Calculated properties

TiGeSi [Fdd2], at 3 GPa; PBE; lattice constant a: 4.896 Å; unit cell dimension b: 8.648 Å; c-axis length: 8.390 Å; D_calc: 5.556 g/cm³; average distance from each atom to its closest neighbor: 2.577 Å; shortest Ti–X distance (X in the first shell): 2.578 Å
hexagonal ordered In0.5Ga0.5S [#187], +4.5% biaxial strain in the (0001) plane; r2SCAN+rVV10; strain energy: 32.49 meV per atom; mean in-plane stress (negative in compression): 4.584 GPa
Al7P3As4 [C2], +1% biaxial strain in the (001) plane; PBE; me*: 0.33 m₀
cubic TiMoNi4 [#216]; PET-OMat-S (machine-learned potential); lowest optical phonon frequency at Γ (imaginary shown as negative): 66.35 cm⁻¹